First-principles data

Task: estimate the CCSD(T) with measured sublimation enthalpies result for the net reaction MoO2Br2(gas) + 3 H2(gas) → Mo(solid) + 2 HBr(gas) + 2 H2O(gas).
Answer: reaction enthalpy at 298 K -0.51 eV